Calculated properties

Ga₃Al₂N₄P [R3m], +1% (101̄0) biaxial strain, out-of-plane dimension fixed | v2-sregTM | density of states within about 0.2 eV of the Fermi level: 0.069 states/eV per atom